DFT results

We ran r2SCAN on an In atom (bonded to 5 O; 3.92 Å from the defect) at an O vacancy (charge +2; the missing O was bonded to 2 In and 2 Zn; nearest metals Zn at 2.1 Å, In at 2.2 Å, In at 2.6 Å, Zn at 2.8 Å and Zn at 3.1 Å) in amorphous phase of In-Ga-Zn-O with 5:1:6 cation stoichiometry (remark: not checked against measurements; a learned potential made the glass; without the cell's charged background, about 0.2 eV higher per unit of positive charge; with the core hole its sign may differ) and found that its In 1s XPS binding energy shift (initial-state approximation) referenced to the mean of all In sites in the defect-free film is 0.34 eV and its initial-state ΔBE(In 1s) vs. the same atom without the defect is 0.23 eV.

When an In atom (bonded to 5 O; 3.03 Å from the defect) at an O vacancy holding two H (charge +2; as one H on metal and a hydroxyl; the missing O was bonded to 1 In and 2 Ga; nearest metals Ga at 1.9 Å, In at 2.2 Å, Ga at 2.5 Å, Ga at 2.8 Å and Ga at 3.6 Å) in amorphous ternary oxide containing indium and gallium in a mole ratio of 1 to 2 is calculated with r2SCAN (remark: not checked against measurements; a learned potential made the glass; without the cell's charged background, about 0.2 eV higher per unit of positive charge; with the core hole its sign may differ), the In 1s XPS binding energy shift (initial-state approximation) referenced to the mean of all In sites in the defect-free film is -0.11 eV and the initial-state ΔBE(In 1s) vs. the same atom without the defect is 0.16 eV.

We ran r2SCAN on an In atom (bonded to 6 O; 2.91 Å from the defect) at an O vacancy holding one H (charge +1; as H on metal; the missing O was bonded to 1 In and 2 Ga; nearest metals Ga at 1.6 Å, Ga at 2.8 Å, In at 2.8 Å, In at 2.9 Å and Zn at 3.2 Å) in amorphous phase of In-Ga-Zn-O with 1:2:1 cation stoichiometry (remark: not checked against measurements; a learned potential made the glass; without the cell's charged background, about 0.2 eV higher per unit of positive charge; with the core hole its sign may differ) and found that its In 1s XPS binding energy shift (initial-state approximation) referenced to the mean of all In sites in the defect-free film is -0.18 eV and its initial-state ΔBE(In 1s) vs. the same atom without the defect is 0.13 eV.

When an In atom (bonded to 5 O; 3.78 Å from the defect) at an O vacancy with one H 3.7 Å away (charge +1; as H on metal; the missing O was bonded to 3 In and 1 Zn; the metals nearest to the vacant site are Zn at 1.6 Å, In at 2.1 Å, In at 2.6 Å, Zn at 3.0 Å and In at 3.0 Å) in amorphous In-Ga-Zn oxide (In:Ga:Zn = 5:1:3) is calculated with r2SCAN (remark: not checked against measurements; a learned potential made the glass; without the cell's charged background, about 0.2 eV higher per unit of positive charge; with the core hole its sign may differ), the In 1s XPS binding energy shift (initial-state approximation) referenced to the mean of all In sites in the defect-free film is 0.16 eV and the initial-state ΔBE(In 1s) vs. the same atom without the defect is 0.53 eV.

We ran r2SCAN on an In atom (bonded to 5 O and 1 H; to 6 O without the defect; 2.15 Å from the defect) at an O vacancy holding one H (charge +1; as H on metal; the missing O was bonded to 3 In; nearest metals In at 2.0 Å, In at 2.3 Å, In at 2.4 Å, In at 3.1 Å and In at 3.2 Å) in amorphous ternary oxide containing indium and zinc in a mole ratio of 2 to 1 (remark: not checked against measurements; a learned potential made the glass; the structure isn't a minimum in HSE06; without the cell's charged background, about 0.2 eV higher per unit of positive charge; with the core hole its sign may differ) and found that its In 1s XPS binding energy shift (initial-state approximation) referenced to the mean of all In sites in the defect-free film is 0.39 eV and its initial-state ΔBE(In 1s) vs. the same atom without the defect is 0.48 eV.

When an In atom (bonded to 6 O; 2.64 Å from the defect) at interstitial H (charge -1; as a hydroxyl; nearest metals Ga at 2.3 Å, In at 2.6 Å, In at 2.8 Å, Ga at 3.0 Å and In at 3.3 Å) in amorphous ternary oxide containing indium and gallium in a mole ratio of 3 to 1 is calculated with r2SCAN (remark: not checked against measurements; a learned potential made the glass; the structure isn't a minimum in HSE06; it may ionize in a larger cell; metals trap two of the electrons, and in HSE06 such forms are almost never as stable as charge +1; includes a lasting rearrangement of the glass; without the cell's charged background, about 0.2 eV higher per unit of positive charge; with the core hole its sign may differ), the In 1s XPS binding energy shift (initial-state approximation) referenced to the mean of all In sites in the defect-free film is 0.09 eV and the initial-state ΔBE(In 1s) vs. the same atom without the defect is 0.17 eV.

When an In atom (bonded to 6 O; 3.13 Å from the defect) at an O vacancy (charge 0; the missing O was bonded to 2 In and 1 Ga; nearest metals Ga at 1.6 Å, In at 2.0 Å, In at 2.6 Å, In at 3.1 Å and In at 3.4 Å) in amorphous ternary oxide containing indium and gallium in a mole ratio of 2 to 1 is calculated with r2SCAN (remark: not checked against measurements; a learned potential made the glass; with the core hole its sign may differ), the In 1s XPS binding energy shift (initial-state approximation) referenced to the mean of all In sites in the defect-free film is 0.41 eV and the initial-state ΔBE(In 1s) vs. the same atom without the defect is -0.04 eV.

We ran r2SCAN on an In atom (bonded to 5 O; 3.81 Å from the defect) at interstitial H (charge -1; as a hydroxyl; nearest metals In at 2.4 Å, Ga at 2.4 Å, Ga at 2.5 Å, Ga at 2.8 Å and Ga at 3.1 Å) in amorphous ternary oxide containing indium and gallium in a mole ratio of 1 to 1 (remark: not checked against measurements; a learned potential made the glass; it may ionize in a larger cell; metals trap two of the electrons, and in HSE06 such forms are almost never as stable as charge +1; without the cell's charged background, about 0.2 eV higher per unit of positive charge; with the core hole its sign may differ) and found that its In 1s XPS binding energy shift (initial-state approximation) referenced to the mean of all In sites in the defect-free film is 0.10 eV and its initial-state ΔBE(In 1s) vs. the same atom without the defect is 0.21 eV.

When an In atom (bonded to 6 O; 3.62 Å from the defect) at interstitial H (charge +1; as a hydroxyl; nearest metals In at 2.6 Å, In at 2.6 Å, In at 2.6 Å, In at 2.7 Å and In at 2.8 Å) in non-crystalline In$_2$O$_3$ is calculated with r2SCAN (remark: not checked against measurements; a learned potential made the glass; without the cell's charged background, about 0.2 eV higher per unit of positive charge; with the core hole its sign may differ), the In 1s XPS binding energy shift (initial-state approximation) referenced to the mean of all In sites in the defect-free film is -0.43 eV and the initial-state ΔBE(In 1s) vs. the same atom without the defect is 0.05 eV.

When an In atom (bonded to 5 O and 1 H; to 6 O without the defect; 1.97 Å from the defect) at an O vacancy holding one H (charge +1; as H on metal; the missing O was bonded to 2 In and 1 Ga; nearest metals In at 1.9 Å, In at 2.1 Å, Ga at 2.7 Å, Ga at 3.1 Å and Ga at 3.4 Å) in amorphous phase of In-Ga-Zn-O with 3:2:1 cation stoichiometry is calculated with r2SCAN (remark: not checked against measurements; a learned potential made the glass; without the cell's charged background, about 0.2 eV higher per unit of positive charge; with the core hole its sign may differ), the In 1s XPS binding energy shift (initial-state approximation) referenced to the mean of all In sites in the defect-free film is 0.42 eV and the initial-state ΔBE(In 1s) vs. the same atom without the defect is 0.33 eV.

We ran r2SCAN on an In atom (bonded to 5 O; 3.23 Å from the defect) at an O vacancy with one H 3.9 Å away (charge -1; as H on metal; the missing O was bonded to 2 In and 1 Zn; the metals nearest to the vacant site are Ga at 1.1 Å, Zn at 1.8 Å, Zn at 2.0 Å, In at 3.3 Å and Zn at 3.4 Å) in amorphous phase of In-Ga-Zn-O with 3:1:1 cation stoichiometry (remark: not checked against measurements; a learned potential made the glass; it may ionize in a larger cell; metals trap two of the electrons, and in HSE06 such forms are almost never as stable as charge +1; without the cell's charged background, about 0.2 eV higher per unit of positive charge; with the core hole its sign may differ) and found that its In 1s XPS binding energy shift (initial-state approximation) referenced to the mean of all In sites in the defect-free film is 0.05 eV and its initial-state ΔBE(In 1s) vs. the same atom without the defect is 0.27 eV.

We ran r2SCAN on an In atom (bonded to 5 O; 3.77 Å from the defect) at an O vacancy holding one H (charge -1; as H on metal; the missing O was bonded to 3 In; nearest metals In at 1.8 Å, In at 2.2 Å, In at 2.2 Å, In at 2.9 Å and In at 3.6 Å) in amorphous phase of In-Ga-Zn-O with 10:1:1 cation stoichiometry (remark: not checked against measurements; a learned potential made the glass; it may ionize in a larger cell; metals trap two of the electrons, and in HSE06 such forms are almost never as stable as charge +1; without the cell's charged background, about 0.2 eV higher per unit of positive charge; with the core hole its sign may differ) and found that its In 1s XPS binding energy shift (initial-state approximation) referenced to the mean of all In sites in the defect-free film is -0.17 eV and its initial-state ΔBE(In 1s) vs. the same atom without the defect is -0.03 eV.

We ran r2SCAN on an In atom (bonded to 5 O; to 6 O without the defect; 2.81 Å from the defect) at an O vacancy (charge +2; the missing O was bonded to 2 In and 2 Zn; nearest metals In at 2.4 Å, Zn at 2.5 Å, Zn at 2.7 Å, In at 2.8 Å and Zn at 2.9 Å) in amorphous ternary oxide containing indium and zinc in a mole ratio of 1 to 2 (remark: not checked against measurements; a learned potential made the glass; includes a lasting rearrangement of the glass; without the cell's charged background, about 0.2 eV higher per unit of positive charge; with the core hole its sign may differ) and found that its In 1s XPS binding energy shift (initial-state approximation) referenced to the mean of all In sites in the defect-free film is -0.10 eV and its initial-state ΔBE(In 1s) vs. the same atom without the defect is 0.03 eV.

We ran r2SCAN on an In atom (bonded to 5 O; 2.95 Å from the defect) at an O vacancy holding one H (charge -1; as H on metal; the missing O was bonded to 3 In and 1 Zn; nearest metals In at 2.1 Å, Zn at 2.3 Å, In at 2.4 Å, In at 2.4 Å and In at 3.1 Å) in amorphous phase of In-Ga-Zn-O with 1:3:6 cation stoichiometry (remark: not checked against measurements; a learned potential made the glass; it may ionize in a larger cell; metals trap two of the electrons, and in HSE06 such forms are almost never as stable as charge +1; without the cell's charged background, about 0.2 eV higher per unit of positive charge; with the core hole its sign may differ) and found that its In 1s XPS binding energy shift (initial-state approximation) referenced to the mean of all In sites in the defect-free film is -0.06 eV and its initial-state ΔBE(In 1s) vs. the same atom without the defect is 0.01 eV.

When an In atom (bonded to 6 O; 2.76 Å from the defect) at interstitial H (charge +1; as a hydroxyl; nearest metals Zn at 2.2 Å, Zn at 2.4 Å, Zn at 2.6 Å, Zn at 2.7 Å and In at 2.8 Å) in amorphous ternary oxide containing indium and zinc in a mole ratio of 1 to 5 is calculated with r2SCAN (remark: not checked against measurements; a learned potential made the glass; without the cell's charged background, about 0.2 eV higher per unit of positive charge; with the core hole its sign may differ), the In 1s XPS binding energy shift (initial-state approximation) referenced to the mean of all In sites in the defect-free film is -0.24 eV and the initial-state ΔBE(In 1s) vs. the same atom without the defect is -0.12 eV.

We ran r2SCAN on an In atom (bonded to 6 O; 2.83 Å from the defect) at interstitial H (charge -1; as H on metal; nearest metals Ga at 1.5 Å, Ga at 2.6 Å, Ga at 2.7 Å, In at 2.8 Å and Ga at 3.1 Å) in amorphous ternary oxide containing indium and gallium in a mole ratio of 1 to 5 (remark: not checked against measurements; a learned potential made the glass; usually not the lowest form at this charge; includes a lasting rearrangement of the glass; without the cell's charged background, about 0.2 eV higher per unit of positive charge; with the core hole its sign may differ) and found that its In 1s XPS binding energy shift (initial-state approximation) referenced to the mean of all In sites in the defect-free film is 0.04 eV and its initial-state ΔBE(In 1s) vs. the same atom without the defect is 0.24 eV.

When an In atom (bonded to 4 O; 3.90 Å from the defect) at an O vacancy (charge 0; the missing O was bonded to 3 In; nearest metals In at 1.9 Å, In at 2.0 Å, In at 2.6 Å, Ga at 2.7 Å and Ga at 3.2 Å) in amorphous In-Ga-Zn oxide (In:Ga:Zn = 2:1:3) is calculated with r2SCAN (remark: not checked against measurements; a learned potential made the glass; with the core hole its sign may differ), the In 1s XPS binding energy shift (initial-state approximation) referenced to the mean of all In sites in the defect-free film is 0.06 eV and the initial-state ΔBE(In 1s) vs. the same atom without the defect is -0.01 eV.

We ran r2SCAN on an In atom (bonded to 5 O; 3.70 Å from the defect) at an O vacancy (charge +2; the missing O was bonded to 3 In; nearest metals In at 2.3 Å, In at 2.4 Å, In at 2.4 Å, In at 3.2 Å and In at 3.5 Å) in amorphous ternary oxide containing indium and zinc in a mole ratio of 5 to 1 (remark: not checked against measurements; a learned potential made the glass; without the cell's charged background, about 0.2 eV higher per unit of positive charge; with the core hole its sign may differ) and found that its In 1s XPS binding energy shift (initial-state approximation) referenced to the mean of all In sites in the defect-free film is 0.39 eV and its initial-state ΔBE(In 1s) vs. the same atom without the defect is 0.07 eV.

We ran r2SCAN on an In atom (neighbours O at 2.11, 2.21, 2.22 and 2.23 Å; H at 1.80 Å; nearest metal In at 3.29 Å; 1.8 Å from the defect) at interstitial H (charge -1; as H on metal; nearest metals In at 1.8 Å, In at 3.1 Å, In at 3.4 Å, In at 3.5 Å and In at 3.5 Å) in amorphous In-Ga-Zn oxide (In:Ga:Zn = 4:1:1) (remark: not checked against measurements; a learned potential made the glass; usually not the lowest form at this charge; without the cell's charged background, about 0.2 eV higher per unit of positive charge; with the core hole its sign may differ) and found that its In 1s XPS binding energy shift (initial-state approximation) referenced to the mean of all In sites in the defect-free film is -0.13 eV and its initial-state ΔBE(In 1s) vs. the same atom without the defect is -0.37 eV.

We ran r2SCAN on an In atom (bonded to 6 O; 3.96 Å from the defect) at two interstitial H from a split H2 (charge 0; as one H on metal and a hydroxyl; the metals nearest to either H are Zn at 1.6 Å, In at 2.7 Å, In at 2.8 Å, Zn at 2.8 Å and In at 3.1 Å) in amorphous phase of In-Ga-Zn-O with 2:1:2 cation stoichiometry (remark: not checked against measurements; a learned potential made the glass; with the core hole its sign may differ) and found that its In 1s XPS binding energy shift (initial-state approximation) referenced to the mean of all In sites in the defect-free film is 0.22 eV and its initial-state ΔBE(In 1s) vs. the same atom without the defect is -0.07 eV.

When an In atom (bonded to 5 O and 1 H; to 5 O without the defect; 1.91 Å from the defect) at interstitial H (charge -1; as H on metal; nearest metals Zn at 1.9 Å, In at 1.9 Å, Zn at 2.2 Å, Zn at 2.5 Å and Zn at 3.2 Å) in amorphous phase of In-Ga-Zn-O with 1:1:4 cation stoichiometry is calculated with r2SCAN (remark: not checked against measurements; a learned potential made the glass; usually not the lowest form at this charge; includes a lasting rearrangement of the glass; without the cell's charged background, about 0.2 eV higher per unit of positive charge; with the core hole its sign may differ), the In 1s XPS binding energy shift (initial-state approximation) referenced to the mean of all In sites in the defect-free film is 0.06 eV and the initial-state ΔBE(In 1s) vs. the same atom without the defect is -0.14 eV.

We ran r2SCAN on an In atom (with a share of the trapped electrons; neighbours O at 2.09, 2.17 and 2.18 Å; nearest metal In at 2.84 Å; 2.15 Å from the defect) at an O vacancy holding one H (charge -1; as H on metal; the missing O was bonded to 2 In and 2 Zn; nearest metals In at 1.7 Å, Zn at 1.9 Å, In at 2.1 Å, Zn at 2.4 Å and Ga at 3.4 Å) in a-InGaZnO$_4$ obtained at a quenching rate of 3 K ps⁻¹ (remark: not checked against measurements; a learned potential made the glass; it may ionize in a larger cell; metals trap two of the electrons, and in HSE06 such forms are almost never as stable as charge +1; without the cell's charged background, about 0.2 eV higher per unit of positive charge; with the core hole its sign may differ) and found that its In 1s XPS binding energy shift (initial-state approximation) referenced to the mean of all In sites in the defect-free film is 0.13 eV and its initial-state ΔBE(In 1s) vs. the same atom without the defect is 0.16 eV.

When an In atom (bonded to 5 O; 3.97 Å from the defect) at an O vacancy (charge +2; the missing O was bonded to 1 In and 2 Ga; nearest metals In at 1.8 Å, Ga at 2.2 Å, Ga at 2.5 Å, In at 3.2 Å and Ga at 3.5 Å) in amorphous phase of In-Ga-Zn-O with 1:4:1 cation stoichiometry is calculated with r2SCAN (remark: not checked against measurements; a learned potential made the glass; includes a lasting rearrangement of the glass; without the cell's charged background, about 0.2 eV higher per unit of positive charge; with the core hole its sign may differ), the In 1s XPS binding energy shift (initial-state approximation) referenced to the mean of all In sites in the defect-free film is 0.38 eV and the initial-state ΔBE(In 1s) vs. the same atom without the defect is 0.17 eV.

We ran r2SCAN on an In atom (bonded to 6 O; 3.97 Å from the defect) at an O vacancy holding two H (charge 0; as two H on metals; the missing O was bonded to 3 In; nearest metals In at 1.9 Å, In at 2.3 Å, In at 2.4 Å, Zn at 3.2 Å and Zn at 3.3 Å) in amorphous In-Zn oxide (In:Zn = 1:1) (remark: not checked against measurements; a learned potential made the glass; includes a lasting rearrangement of the glass; with the core hole its sign may differ) and found that its In 1s XPS binding energy shift (initial-state approximation) referenced to the mean of all In sites in the defect-free film is -0.10 eV and its initial-state ΔBE(In 1s) vs. the same atom without the defect is 0.24 eV.